Crystal  Space group  System  Method  Vacuum work function [eV]
hexagonal HfSTe  P63mc  two-dimensional (2D) nanosheet, 4-layer  PBE+D3(BJ)  5.26
NiGe  -  (010)-oriented film, ≈10 Å thick, Ni → Pt substitution at the outermost Ni sites  GGA-PBE  4.86